Computed values

* antiferrodistortive strontium titanate, titanium–oxygen divacancy (V$_\text{Ti}$–V$_\text{O}$), charge -2, on the O site with 2 Ti at 1.96 Å and 4 Sr at 2.67 to 2.85 Å, atom: Sr with 12 O at 2.64 to 3.15 Å, 3.1 Å from the defect: HSE06 ΔSCF on r2SCAN geometries (remark: such values missed their lab check, which had only other elements) Sr 3d core-level shift relative to the perfect crystal 0.12 eV